Computed values

With PBEsol, we obtain for Zr6MoRh (I4/mmm) a bulk modulus of 121 GPa. With PET-OMAD-S (machine-learned potential), we obtain for Rb4Mg2IClBr6 (C2/m) a bulk modulus of 17 GPa. Calculations on Y2CuAs2 (P6_3/mmc) with PET-MAD-S 1.6 (machine-learned potential) yield a bulk modulus of 82 GPa. Calculations on Nb6CP2 (C2/m) with PBEsol yield a bulk modulus of 225 GPa. Calculations on Zr5Ag (P4/mmm) with PET-OMat-S (machine-learned potential) yield a bulk modulus of 90 GPa. Calculations on Mg6Rh2Pd (P-3m1) with PET-OMAD-S (machine-learned potential) yield a bulk modulus of 77 GPa. Calculations on Li4TeSeO8 (P222_1) with MACE-MPA-0+D3(BJ) (machine-learned potential) yield a bulk modulus of 83 GPa. Calculations on Au3TaSeS3 (R3m) with r2SCAN yield a bulk modulus of 36 GPa. Calculations on FrCsAu6Se4 (C2/m) with r2SCAN yield a bulk modulus of 13 GPa. With r2SCAN, we obtain for MnPt2Al (P4/mmm) (remark: not the ground state) a bulk modulus of 189 GPa. Calculations on ordered SrS0.8Se0.2 (C2/m) with MACE-MPA-0 (machine-learned potential) yield a bulk modulus of 46 GPa. Calculations on InAl3P2Sb2 (C2) with PET-OMAD-S (machine-learned potential) yield a bulk modulus of 62 GPa. Calculations on KBiSSe (R3m) with PBEsol yield a bulk modulus of 38 GPa. Calculations on Ru5Pt (P-6m2) with PET-OMAD-S (machine-learned potential) yield a bulk modulus of 308 GPa. With PET-OMat-S (machine-learned potential), we obtain for Ba2Ga2SnGeSb6 (Pm) a bulk modulus of 28 GPa. Calculations on Co6Zn2CdSi3 (Cmmm) with r2SCAN yield a bulk modulus of 193 GPa. With PBEsol, we obtain for ScAgSnS4 (Imma) a bulk modulus of 74 GPa. Calculations on CoPTe (Pca2_1) with SevenNet-0 (machine-learned potential) yield a bulk modulus of 99 GPa. With HSE06, we obtain for Al2Si2SO5 (Cm) a bulk modulus of 143 GPa. With PET-OMAD-S (machine-learned potential), we obtain for MgZr2Pt (P4mm) a bulk modulus of 92 GPa. With SevenNet-l3i5 (machine-learned potential), we obtain for YCuAs2 (I4/mmm) a bulk modulus of 96 GPa. Calculations on Cs2AlH4F (P4/mmm) with r2SCAN yield a bulk modulus of 22 GPa. With r2SCAN, we obtain for Y3CuAg2 (P4/mmm) a bulk modulus of 73 GPa. With r2SCAN, we obtain for Mn4PdNi5 (Pmmm) (remark: doubtful: it relaxed to a cell whose proportions differ from the given one's by over 8%) a bulk modulus of 158 GPa. With MACE-MPA-0 (machine-learned potential), we obtain for Hf3ZnO (Cmcm) a bulk modulus of 162 GPa. Calculations on ZrCuGa (P-6m2) with MACE-MPA-0 (machine-learned potential) yield a bulk modulus of 104 GPa. Calculations on Pd2PtAl (P4/mmm) with r2SCAN yield a bulk modulus of 204 GPa. Calculations on VZnCd2Ga3 (C2/m) with PET-MAD-S 1.6 (machine-learned potential) yield a bulk modulus of 84 GPa. Calculations on Ge8S3Se3Te2 (Cm) with rVV10 yield a bulk modulus of 26 GPa. Calculations on Y5Pd4In (P4/mmm) with PBEsol yield a bulk modulus of 90 GPa. With PET-OMat-S (machine-learned potential), we obtain for TaTi3P4 (C2) a bulk modulus of 143 GPa. With PBEsol, we obtain for Ta2Nb2Ru (I4/mmm) a bulk modulus of 225 GPa.